DFT results

According to PBEsol on HSE06 geometries, La on the Hf site adjacent to F on the O site in orthorhombic hafnium oxide (space group Pca2$_{1}$) (charge +1, spin 1/2, on the O site with 3 Hf at a mean 2.10 Å, about C1 symmetry, nucleus: Hf with 7 O at 2.02 to 2.26 Å, 2.1 Å from the atom with the most spin) (remark: a lower, rearranged state exists; the electron may be partly the host's own) has a net unpaired spin inside the atomic Voronoi polyhedron of -0.008 electrons.